[r2SCAN meta-GGA] Mg3Ti2O7 in #36: highest LO frequency of the IR-active modes = 797 1/cm
[r2SCAN meta-GGA] Ba2V4Te3O18 in #15: highest LO frequency of the IR-active modes = 972 1/cm
[r2SCAN meta-GGA] ferroelectric sodium nitrite: highest LO frequency of the IR-active modes = 1385 1/cm
[r2SCAN+U and HSE06] LaMnF5 in #15: highest LO frequency of the IR-active modes = 569 1/cm
[r2SCAN and HSE06] Ba2AgWO6 in C2/m: highest LO frequency of the IR-active modes = 726 1/cm
[r2SCAN meta-GGA] TmBi2O4I in #123: highest LO frequency of the IR-active modes = 530 1/cm
[r2SCAN meta-GGA] YAlO3 (yttrium orthoaluminate) in #167: highest LO frequency of the IR-active modes = 790 1/cm
[r2SCAN meta-GGA] SrSeO3 in Pnma: highest LO frequency of the IR-active modes = 821 1/cm